{"formula": "amorphous In-Zn oxide (In:Zn = 1:2)", "case": "O atom (bonded to 1 In and 3 Zn; 2.98 Å from the defect) at an O vacancy holding one H (charge +1; as H on metal; the missing O was bonded to 1 In and 3 Zn; nearest metals Zn at 1.9 Å, Zn at 1.9 Å, In at 2.4 Å, Zn at 2.8 Å and In at 3.0 Å)", "xc": "r2SCAN", "remark": "not checked against measurements; a learned potential made the glass; includes a lasting rearrangement of the glass; without the cell's charged background, about 0.2 eV higher per unit of positive charge; with the core hole its sign may differ", "O 1s XPS binding energy shift (initial-state approximation) referenced to the mean of all O sites in the defect-free film [eV]": -0.10, "initial-state O 1s core-level binding energy shift relative to the same atom in the defect-free structure [eV]": -0.02}